First-principles data

[DFT-PBEsol] In2Ga3PSb4(11-20) surface (R3m), 8.7 Å film: electron affinity = 3.96 eV
[DFT-PBEsol] MgPbSe2(11-20) surface (R3m), 6.0 Å film: electron affinity = 3.54 eV
[DFT (LDA)] Cs2PbCl2Br2(100) surface (I4/mmm), 5.6 Å film: electron affinity = 2.40 eV
[DFT (LDA)] Na2CdTiO4 (I-4), (100) surface, 5.1 Å film: electron affinity = 2.99 eV
[DFT-r2SCAN] TaMoReS6, sheet: electron affinity = 4.59 eV
[DFT-r2SCAN] CsMgBi (P4/nmm), (100) surface, 7.5 Å film: electron affinity = 2.51 eV
[DFT-r2SCAN] RbSbTe2(11-20) surface (R3m), 8.9 Å film: electron affinity = 2.77 eV
[DFT-HSE06] LiAgMoO4(100) surface (I-4), 5.0 Å film: electron affinity = 3.45 eV
[HISS] CaBi2S4, point defect V(S)^{0} (6-fold site) in a sheet, 28-atom cell (remark: doubtful): electron affinity = 5.21 eV
[HISS] NiF3 (R-3), (11-20) surface, 4.8 Å film: electron affinity = 7.96 eV
[r2SCAN+rVV10] Pb2FeTaO6(100) surface (I4/m), 5.6 Å film (remark: not the ground state): electron affinity = 2.88 eV
[DFT (LDA)] ordered InTe0.5Se0.5 (P-3m1), sheet, 2 layers: electron affinity = 4.96 eV
[DFT-PBEsol] Pt3TeS4Se, point defect Se(S)^{0} (site 2 of 2) in a sheet, 36-atom cell (remark: doubtful): electron affinity = 3.97 eV
[SCAN+rVV10] Ca3STe2 (P-3m1), (11-20) surface, 8.6 Å film: electron affinity = 2.50 eV
[r2SCAN+D3(BJ)-ATM] HfSnPtSe6, point defect Hf(Sn)^{0} in a sheet, 36-atom cell: electron affinity = 4.82 eV
[AM05] Ba2SrS3(10-10) surface (P-3m1), 11.4 Å film: electron affinity = 1.57 eV
[mTASK] ordered AlP0.5As0.5(100) surface (Pca21), 3.4 Å film: electron affinity = 2.78 eV
[DFT-r2SCAN] YWN3 (Pmc21), (010) surface, 11.8 Å film: electron affinity = 3.50 eV
[DFT-HSE06] SrMg2As2(10-11) surface (P-3m1), 10.1 Å film: electron affinity = 2.07 eV
[MS1] HfSHBr (R3m), sheet, 2 layers (remark: doubtful): electron affinity = 5.74 eV
[DFT-r2SCAN] ZrPbO4 (I41md), (100) surface, 10.4 Å film: electron affinity = 6.51 eV
[DFT-HSE06] BaAgInP2(110) surface (C2/m), 8.1 Å film: electron affinity = 2.27 eV
[r2SCAN+rVV10] Al2GeSe(110) surface (I-42d), 4.1 Å film: electron affinity = 3.72 eV
[DFT-PBEsol] Ga2BN2P(100) surface (Imm2), 9.6 Å film: electron affinity = 3.81 eV